| Crystal | Space group | System | Method | Remark | net magnetic moment μ [Bohr magnetons per atom] |
|---|---|---|---|---|---|
| TmCsS2 | R-3m | +2% biaxial strain in the (0001) plane | LDA (VWN) | - | 0.50 |
| RuI3 | P-31m | - | PBEsol+SOC | - | 0.00 |
| Cr2WTaC4 | C2/m | - | DFT-r2SCAN | - | 0.56 |
| AlCo2Mo | Fm-3m | spins up-up-down-down | DFT-r2SCAN | - | 0.00 |
| V2CuO6 | P-1 | +2% uniaxial strain along [001], other dimensions held | DFT-PBEsol | - | 0.11 |
| Fe4O5 | Cmcm | - | DFT-HSE06 | not the ground state | 2.00 |
| MnK2GeF6 | R-3 | spins up-up-down | DFT-HSE06 | - | 0.17 |
| MnS2 | Fd-3m | on the lattice of TiS2 | LDA (VWN) | - | 0.97 |